[PET-OMat-S (machine-learned potential)] AlB2-type B₂Ti (P6/mmm, #191): lowest zone-center optical phonon frequency (negative if imaginary) = 501.4 cm-1
[GGA-PBEsol] InBP2 (R-3m): lowest zone-center optical phonon frequency (negative if imaginary) = -25.74 cm-1